Simulation summary

transition-state theory on rev-vdW-DF2//r2SCAN+rVV10 gives the reaction Ru(cymene)(chd) → Ru(cymene)* + chd (Ru(cymene)(chd) = (1,3-cyclohexadiene)(p-cymene)ruthenium) on model SiOCH: methylated a-SiO2, 2.8 Si-CH3 nm⁻², 1.4 OH nm⁻² (surface cell area 1.45 nm², p = 10 Pa) (remark: this method missed its lab check on sticking probabilities; a higher saddle may lie on the way; a lower path may exist; an upper limit; one patch of a glass that a learned potential made; the slab may have a lower form; with estimated vibrations) a log10 of the net rate per site in s⁻¹, ignoring competing reactions (150 °C) of -37.6, a log10 of the net rate per site in s⁻¹, ignoring competing reactions (250 °C) of -31.0, a log10 of the net rate per site in s⁻¹, ignoring competing reactions (350 °C) of -26.5 and a log10 of the net rate per site in s⁻¹, ignoring competing reactions (450 °C) of -23.3.